Computed values

| Crystal | Symmetry | System | Theory | Remark | Surface energy γ [J m⁻²] | observed |
|---|---|---|---|---|---|---|
| NiAs-type chromium(II) telluride | - | (11-20) facet, 4.0-Å-thick slab | MACE-MPA-0 (machine-learned potential) | - | 0.31 | - |
| CoNiCu2 | Pmmm | (110) facet, 8.1-Å-thick slab | PBEsol | - | 1.91 | - |
| CuZnSe2 | R3m | (11-20) facet, 7.8-Å-thick slab | PBEsol | - | 0.48 | - |
| ordered K0.5Rb0.5Au | Fm-3m | (110) facet, 11.6-Å-thick slab | r2SCAN+rVV10 | doubtful: it includes the strain energy of another functional's geometry | 0.30 | - |
| LaCuOS | P4/nmm | (100) surface, 8.0 Å film | RPBE | doubtful: it includes the strain energy of another functional's geometry | 0.53 | - |
| TaGeSi | P3212 | (0001) surface, 13.4 Å film | PBE | - | 1.98 | - |
| niobium metal | - | (001) facet, 11.4-Å-thick slab | CHGNet 0.3.0 (machine-learned potential) | - | 1.95 | Nb (Im-3m): mean surface energy = 2.1 J/m² (high temperature, printed temperature unit doubtful) |
| copper | - | (001) facet, 16.3-Å-thick slab | EAM (force field) | - | 1.29 | Cu (Fm-3m): mean surface energy = 1.7 J/m² (approximate, solid-vapour) |
| ZrPtSi2 | Pmn2_1 | (100) facet, 8.1-Å-thick slab | r²SCAN | doubtful: it includes the strain energy of another functional's geometry | 1.17 | - |
| Ge3Si2C | Imm2 | (100) surface, 9.1 Å film | LDA | - | 1.26 | - |
| Mg3SSeTe | P3m1 | (11-20) facet, 10.6-Å-thick slab | PET-OMat-S (machine-learned potential) | - | 0.34 | - |
| Fe2CoNi | Cm | (010) facet, 6.3-Å-thick slab | r2SCAN+rVV10 | doubtful: it includes the strain energy of another functional's geometry | 2.76 | - |
| MgMnS2 | Cm | (010) facet, 5.5-Å-thick slab | PBE | not the ground state | 0.61 | - |
| LiBO2 | I-42d | (110) surface, 4.5 Å film | PBE | - | 0.68 | - |
| W6C5 | C2/m | (010) facet, 13.7-Å-thick slab | PBE | doubtful: it includes the strain energy of another functional's geometry | 2.79 | - |
| rubidium fluoride | Fm-3m | (001) facet, 10.9-Å-thick slab | PBEsol | doubtful: it includes the strain energy of another functional's geometry | 0.21 | - |
| CoNiSi2 | Pmc2_1 | (110) facet, 11.0-Å-thick slab | PBE | - | 1.74 | - |
| AuZn | P6_3/mmc | (10-10) facet, 10.5-Å-thick slab | PBEsol+D3(BJ) | doubtful: it includes the strain energy of another functional's geometry | 1.07 | - |
| CdHgSTe | R3m | (11-20) facet, 4.4-Å-thick slab | PBEsol | - | 0.17 | - |
| In2GaAlN4 | Cm | (010) facet, 5.0-Å-thick slab | BLYP | doubtful: it includes the strain energy of another functional's geometry | 1.36 | - |
| WMoC | R3m | (11-20) facet, 7.5-Å-thick slab | PBE | - | 3.25 | - |
| TiNbS4 | Cmmm | (100) surface, 12.5 Å film | PBE | - | 0.35 | - |
| ordered ZnS0.8Te0.2 | I-4m2 | (100) facet, 3.9-Å-thick slab | PBE | doubtful: it includes the strain energy of another functional's geometry | 0.26 | - |
| Pt2Si3 | P63/mmc | (0001) surface, 18.1 Å film | PBE | - | 1.11 | - |